Computed values

With DFT-r2SCAN, we obtain for orthorhombic HoCrB4 in Pbam, #55 an occupation n_5d per Ho atom of 2.1, an occupied Ho 5d band centre relative to E_F of -4.09 eV, an occupation n_3d per Cr atom of 4.9, an occupied Cr 3d band centre relative to E_F of -2.62 eV, an occupation n_2p per B atom of 2.5 and an occupied B 2p band centre relative to E_F of -4.44 eV.